Co(0001) deposited on ZnGa2O4(001); r²SCAN+rVV10 with HSE06 band edges; electron barrier: 1.14 eV
P4_132 Ta3Al2C(110)/Fm-3m LiI(110); r²SCAN+rVV10 with HSE06 band edges (remark: this method failed a lab check: a barrier's change between two metals on one substrate); electron barrier: 2.73 eV; hole barrier: 2.24 eV
Ca contact on SiGe(001); r²SCAN with HSE06 band edges; electron barrier: 0.238 eV; hole barrier: 0.797 eV
monolayer HfSe2 on Mg(0001); r²SCAN+rVV10 with HSE06 band edges (remark: this method failed a lab check: a barrier's change between two contacts, against spectra); electron barrier: 0.200 eV; hole barrier: 0.936 eV
Pm-3m RuAl(110) on Pnma SnSe(100); r²SCAN+rVV10 with HSE06 band edges (remark: this method failed a lab check: a barrier's change between two metals on one substrate); electron barrier: 0.147 eV; hole barrier: 0.836 eV
Pm-3m TiIr3(110)/Pnma CaZrO3(010), fit 2; r²SCAN+rVV10 with HSE06 band edges (remark: this method failed a lab check: a barrier's change between two metals on one substrate); electron barrier: 1.99 eV; hole barrier: 3.64 eV
P6_3/mmc Zr2InN(0001)/Pm-3m KTaO3(110), fit 2; r²SCAN+rVV10 with HSE06 band edges (remark: this method failed a lab check: a barrier's change between two metals on one substrate); electron barrier: -0.213 eV; hole barrier: 3.64 eV
Rh(001) deposited on corundum-structured In2O3(0001); r²SCAN+rVV10 with HSE06 band edges; electron barrier: -0.175 eV
Im-3m Na(100) on Fd-3m Ge(100); r²SCAN+rVV10 with HSE06 band edges (remark: this method failed a lab check: a barrier's change between two metals on one substrate); electron barrier: 0.558 eV; hole barrier: 0.113 eV
P63/mmc Ru(0001) on P42/nmc HfO2(101); r²SCAN+rVV10 with HSE06 band edges (remark: this method failed a lab check: a barrier's change between two metals on one substrate); electron barrier: 2.51 eV; hole barrier: 3.79 eV
I4/mmm In(001)/Fm-3m NaBr(100); r²SCAN+rVV10 with HSE06 band edges (remark: this method failed a lab check: a barrier's change between two metals on one substrate); electron barrier: 2.20 eV; hole barrier: 3.14 eV
Pm-3m ScRh3(111)/P6_3mc AlN(11-20); r²SCAN+rVV10 with HSE06 band edges (remark: this method failed a lab check: a barrier's change between two metals on one substrate); electron barrier: 3.05 eV; hole barrier: 2.60 eV
Pm-3m HfRu(100)/Fd-3m C(100), fit 2; r²SCAN+rVV10 with HSE06 band edges (remark: this method failed a lab check: a barrier's change between two metals on one substrate); electron barrier: 4.68 eV; hole barrier: 0.629 eV
C2/m NbAs2(001)/P6_3mc GaN(10-10); r²SCAN+rVV10 with HSE06 band edges (remark: this method failed a lab check: a barrier's change between two metals on one substrate); electron barrier: 1.15 eV; hole barrier: 2.05 eV
Au(110)/ML WSi2N4; r²SCAN+rVV10 with HSE06 band edges (remark: this method failed a lab check: a barrier's change between two contacts, against spectra); electron barrier: 1.30 eV; hole barrier: 1.39 eV
monolayer PtTe2 on W(111); r²SCAN+rVV10 with HSE06 band edges (remark: the sheet didn't stay whole; this method failed a lab check: a barrier's change between two contacts, against spectra); electron barrier: 1.15 eV; hole barrier: -0.495 eV